Co2AgAl (space group P-6m2) by optB88-vdW (remark: doubtful: it includes the strain energy of another functional's geometry) -> heat of formation 0.11 eV atom⁻¹
CoCuAl2 (space group P4/mmm, tetragonal), at 4 GPa by SevenNet-l3i5 (machine-learned potential) (remark: doubtful: it relaxed to a cell whose proportions differ from the given one's by over 8%) -> lowest ω_opt(Γ) (< 0 if imaginary) 131.8 1/cm
K3GaP2 (space group C2/c, monoclinic) by PBE+D3(BJ) -> theoretical minimum vertical band gap 1.424 eV
Li2Tl3VF9 (space group Pmc2_1, orthorhombic) by PBE+U -> heat of formation -2.68 eV atom⁻¹